formula & space group & theory & frequency ω of the strongest infrared-active mode [cm^-1] & integrated IR intensity (strongest peak) [km/mol] & total infrared intensity [km/mol] & frequency of the highest polar LO mode [cm^-1] \\
\hline
CdMgTe$_{2}$ & No. 160 & r²SCAN+rVV10 and r²SCAN & 244 & 343 & 764 & 279 \\
C$_{9}$H$_{17}$NO$_{6}$ & No. 4 & r²SCAN+rVV10 and r²SCAN & 1845 & 1991 & 16895 & 3607 \\